1. F-doped amorphous Ga-Zn-O (one F_O, Ga:Zn = 1:1), O position with first-shell Ga at 1.88, 1.88, 1.97 Å in the undefected host, E_F at the CB minimum, (1/2)F2 and (1/2)O2 as energy references: HSE (remark: a learned potential made the glass; not checked against measurements; one site in one model) E_f (q = +1) 0.54 eV, E_f (q = -1) 0.68 eV
2. Co(CH2CHCH2)(CO)* on Co/Si-terminated CoSi(100): r2SCAN+rVV10//rev-vdW-DF2 (remark: the same calculation in rev-vdW-DF2 missed its lab check; the slab's lower magnetic state isn't used) formation energy referenced to solid Co and gas-phase CH4, H2O and H2 3.80 eV
3. 3C-SiC (space group F-43m), Ir substituting for Si, defects of charge +1 at 1 × 10²⁰ cm⁻³, no scattering by free electrons or holes: HSE06 (partly with r2SCAN force constants) + T-matrix and Boltzmann transport (remark: the same calculation in r2SCAN missed its lab check on dopants that give free carriers; the defect's scattering is probably a little low; from a small supercell, whose images affect the defect strongly) phonon thermal conductivity degradation (T = 300 K) 67 %, additional thermal resistivity at 300 K 3.8 m K/kW
4. reduced-density amorphous InGaZnO4 (ρ = 5.53 g cm⁻³), In atom (bonded to 6 O; 3.15 Å from the defect) at interstitial H (charge +1; as a hydroxyl; nearest metals Zn at 2.4 Å, Zn at 2.5 Å, Zn at 2.7 Å, In at 3.1 Å and Ga at 3.4 Å): LAK on r2SCAN geometries (remark: such values missed their lab check, which had only other elements; a learned potential made the glass; includes a lasting rearrangement of the glass) QCC C_Q for In-115 150 MHz